DFT results

With GGA-PBEsol, we obtain for BiSnInAu3 (R3) (under +5.4% shear between [11-20] and [1-100]) a near-Fermi-level density of states (DOS, window half-width ≈ 0.2 eV) of 0.410 states/eV per atom, a strain energy E_s of 1.205 meV atom⁻¹ and a shear stress component of 0.341 GPa.

With LDA, we obtain for YSi2 (P6/mmm) a near-Fermi-level density of states (DOS, window half-width ≈ 0.2 eV) of 0.568 states/eV per atom and a ⟨v_F⟩ of 7.073 10⁵ m/s.

With GGA-PBEsol, we obtain for InHfSc2C (P4/mmm) (+1.5% [110] uniaxial strain) a near-Fermi-level density of states (DOS, window half-width ≈ 0.2 eV) of 0.411 states/eV per atom, a strain energy E_s of 2.591 meV atom⁻¹ and a σ (uniaxial, tension positive) of 3.025 GPa.

With HSE, we obtain for Co2CaGe2 (I4/mmm) (fixed BaCo2Ge2 cell) a near-Fermi-level density of states (DOS, window half-width ≈ 0.2 eV) of 0.204 states/eV per atom.

With WC, we obtain for Ga2AlPd2Y (P-3m1) a near-Fermi-level density of states (DOS, window half-width ≈ 0.2 eV) of 0.486 states/eV per atom.

Calculations on Ta3Ru (Fm-3m) (on the lattice of Ta3Nb) with r²SCAN yield a near-Fermi-level density of states (DOS, window half-width ≈ 0.2 eV) of 0.692 states/eV per atom, a ⟨v_F⟩ of 4.585 10⁵ m/s, a polarization-averaged intraband plasma energy of 5.287 eV and a directionally averaged resistivity–mean free path product of 11.10 10⁻¹⁶ Ω m².

With r2SCAN+SOC, we obtain for Y2S (P63mc) (on the lattice of Sc2S) a near-Fermi-level density of states (DOS, window half-width ≈ 0.2 eV) of 0.544 states/eV per atom.

Calculations on AlInScMg (Pmmm) with AM05 yield a near-Fermi-level density of states (DOS, window half-width ≈ 0.2 eV) of 0.332 states/eV per atom and a ⟨v_F⟩ of 7.089 10⁵ m/s.

Calculations on AlIrW6 (Pm-3) with GGA-PBEsol yield a near-Fermi-level density of states (DOS, window half-width ≈ 0.2 eV) of 0.847 states/eV per atom, a Voigt–Reuss–Hill shear modulus of 135.9 GPa, a polycrystalline Young's modulus (Hill) of 354.7 GPa, a C11 of 599.1 GPa, a C12 of 154.9 GPa and a C44 of 96.74 GPa.

Calculations on IrCoAl2 (Fm-3m) (on the lattice of IrRhAl2) with HISS yield a near-Fermi-level density of states (DOS, window half-width ≈ 0.2 eV) of 0.272 states/eV per atom, a spin polarization near E_F of -4.31 % and a highest spin moment of any atom of 1.562 Bohr magnetons.

With WC, we obtain for MgYAlGe2 (P3m1) a near-Fermi-level density of states (DOS, window half-width ≈ 0.2 eV) of 0.173 states/eV per atom.

With LDA, we obtain for MgHfPd2 (Fm-3m) (+1% biaxial strain in the (111) plane) a near-Fermi-level density of states (DOS, window half-width ≈ 0.2 eV) of 0.590 states/eV per atom and a ⟨v_F⟩ of 5.996 10⁵ m/s.